Within rev-vdW-DF2, NH2 adsorbed on Mo(110) precovered with 3.6 Br per nm² (1.12 nm² cell) is found to have a net adsorbate charge (Bader partitioning of the electron density) of -0.50 e, an adsorption-induced work function shift Δφ of -0.18 eV and a top harmonic vibrational frequency of the adsorbed species of 3402 cm⁻¹.